Simulation summary

At the r²SCAN level, Al$_3$Ga$_3$In$_4$O$_{12}$N$_2$ in P-6m2, no. 187 shows a mass per unit volume of 6.03 g cm⁻³, a formation energy with respect to competing phases of 36 meV/atom and an energy of cohesion of 5.12 eV per atom.
According to r²SCAN, AgBa$_4$Li$_2$NaB$_4$S$_{12}$ in P2$_1$, no. 4 has a mass per unit volume of 3.23 g cm⁻³, a formation energy with respect to competing phases of 32 meV/atom and an energy of cohesion of 4.51 eV per atom.
According to r2SCAN+rVV10, BaMn2OTe2 in Pmmn has a mass per unit volume of 5.26 g cm⁻³, a formation energy with respect to competing phases of -11 meV/atom and an energy of cohesion of 4.39 eV per atom.
According to HSE06+D3, SmInS3 in Pmc21 has a mass per unit volume of 5.39 g cm⁻³ and a formation energy with respect to competing phases of 23 meV/atom. In the lab, SmInS3 (orthorhombic, Pbam) shows a density of 5.08 g/cm³ (directly measured density).